Calculated properties

ScCoPdAl (No. 216), (110) surface, thickness t = 4.3 Å by mBEEF => net magnetization 0.21 μB per atom
Hf3FeRh2 (P4/mmm) by DFT (LDA) => net magnetization 0.10 μB per atom
PdNiF6 (R-3), (10-10) surface, 5.7 Å film by DFT-HSE06 => net magnetization 0.13 μB per atom
Ti₃VN₄ (No. 221) by DFT-PBEsol => net magnetization 0.09 μB per atom
NaHoS2 (R-3m) by vdW-DF-cx+U (remark: not the ground state) => net magnetization 1.00 μB per atom
GdGa3O6 (C2/m) by DFT-PBEsol => net magnetization 0.70 μB per atom
ScAu, (110) film, about 14 Å thick, with Ti for the outermost Sc by DFT-r2SCAN => net magnetization 0.37 μB per atom
Ni3Cu (P4/mmm), (110) surface, 8.7 Å film by r2SCAN+rVV10 => net magnetization 0.53 μB per atom
CaIrO₃ (No. 148), (0001) surface, thickness t = 9.7 Å by DFT-PBEsol => net magnetization 0.20 μB per atom
TiIrCoSi (No. 216), (110) surface, thickness t = 6.3 Å by DFT-HSE06 (remark: not the ground state) => net magnetization 0.24 μB per atom
RbCrVCl₆ (No. 149), (112̄0) surface, thickness t = 6.2 Å by DFT (LDA) => net magnetization 0.67 μB per atom
Eu2O2S (P-3m1), (10-11) surface, 5.9 Å film by DFT-r2SCAN => net magnetization 2.40 μB per atom
FeB4 (Pnnm), (001) surface, 9.0 Å film by DFT (LDA) => net magnetization 0.07 μB per atom
Co2B (I4/mcm) by vdW-DF2 => net magnetization 0.63 μB per atom; vs experimental value: saturation moment per atom 0.507 μB (printed per 3d atom)
LaNdNi₄Ge₂Sb₂ (No. 74) by DFT-PBEsol => net magnetization 0.33 μB per atom
NiMoO₄ (No. 63), (110) surface, thickness t = 4.7 Å by optB88-vdW => net magnetization 0.33 μB per atom
CsKNiCl5 (Imm2) by PBEsol+SOC => net magnetization 0.12 μB per atom
BaMnIrAs₂ (No. 119) by optB86b-vdW+SOC (remark: not the ground state) => net magnetization 0.51 μB per atom
Ba4FeCuO4F4 (Cmmm) by DFT-PBEsol => net magnetization 0.21 μB per atom
MnFe₃Ni (No. 107), (110) surface, thickness t = 7.9 Å by DFT-r2SCAN => net magnetization 2.68 μB per atom
CsCl-type GdCu, (110) surface, thickness t = 14.6 Å by WC => net magnetization 3.60 μB per atom
HfTiV2Se8 (C2/m) by r2SCAN+D3(BJ) => net magnetization 0.19 μB per atom
Mn2IrRh2PtAl2 (P-4m2) by N12 => net magnetization 1.11 μB per atom
ScZrRuFe (No. 216), (110) surface, thickness t = 4.5 Å by PBEsol+SOC => net magnetization 0.44 μB per atom
Hf5ZrCo4 (P4/mmm) by DFT-r2SCAN => net magnetization 0.38 μB per atom
YTiF6 (Fm-3m), (001) surface, 8.2 Å film by DFT-r2SCAN => net magnetization 0.12 μB per atom
NiCu2Al2, (0001) film, about 10 Å thick (on the ordered crystal's own axes), with Mn for the outermost Al by DFT-HSE06 => net magnetization 1.93 μB per atom
BaMnPF (No. 129), (100) surface, thickness t = 7.9 Å by r2SCAN+rVV10 => net magnetization 0.98 μB per atom
Fe₂NiW (No. 123) by DFT-r2SCAN (remark: doubtful: the cells may be in different spin or electronic states, so their differences needn't come from the stated change) => net magnetization 0.51 μB per atom
MgSc2Fe (P4/mmm), (110) surface, 4.4 Å film by DFT-HSE06 => net magnetization 0.31 μB per atom
TbSeO₃Cl (No. 62) by DFT-r2SCAN => net magnetization 1.00 μB per atom
rock-salt DyS by BEEF-vdW (remark: not the ground state) => net magnetization 2.21 μB per atom